BEEF-vdW against the same mixture relaxed again predicts that Ga2LiZr [P4/mmm, no. 123] (compare: mixture) has a BEEF-vdW energy relative to the mixture of competing phases of 10 meV per atom. BEEF-vdW against the same mixture relaxed again gives Cu4GdSi4Zr [P4/mmm, no. 123] (compare: mixture) a BEEF-vdW energy relative to the mixture of competing phases of 17 meV per atom.